InAlO3 [R32, no. 155]; DFT-PBEsol; CBM effective mass 0.26 m_0